## LuNi2B2Ge [I4/mmm, no. 139]
LDA results
remark: doubtful: it includes the strain energy of another functional's geometry
heat of formation: -0.14 eV/atom

## alumotantite (AlTaO4), (001) biaxial strain, ε = +1%
mBJ results
calculated energy gap: 4.65 eV